Calculated properties

| formula | symmetry | method | result |
|---|---|---|---|
| Al4PtCo2Ru | P4/mmm, no. 123 | HSE | calculated band gap Eg 0.00 eV |
| In2Ni2Rh4BC | I4/mmm, no. 139 | GGA-PBEsol | density of states N(E) averaged over approximately EF ± 0.4 eV 0.432 states/eV per atom; Voigt–Reuss–Hill shear modulus 71.47 GPa; E_VRH 193.4 GPa; frequency of the highest optical mode at Γ in the computed cell 715.5 cm⁻¹; ΔH_mix relative to Rh2NiInB (P4/mmm) and Rh2NiInC (P4/mmm) -6.328 meV per atom; polycrystalline Poisson's ratio ν (Hill average) 0.353 |